Simulation summary

r2SCAN meta-GGA predicts that Pb-substituted 3C-SiC (F-43m) at a doping level of 1.5×10²¹ atoms/cm³ (3.12% of C lattice positions) (ordered neutral dopants, r2SCAN lattice parameters of the pristine host, site symmetry -43m) (remark: not checked against measurements) has a mean nearest-neighbor distance of Pb of 2.299 Å, a displacement of Pb from the lattice site of 0.00 Å and a mean nearest-neighbor distance of the replaced atom in the undoped host of 1.887 Å. r2SCAN meta-GGA gives Si3Ge (P-4m2) with Pb on 3.12% of the Ge sites (3.8×10²⁰ cm⁻³) (ordered alloy, periodic array of neutral dopants, at the undoped r2SCAN lattice, site symmetry -42m) (remark: not checked against measurements) a mean nearest-neighbor distance of Pb of 2.570 Å, a displacement of Pb from the lattice site of 0.00 Å and a mean nearest-neighbor distance of the replaced atom in the undoped host of 2.396 Å.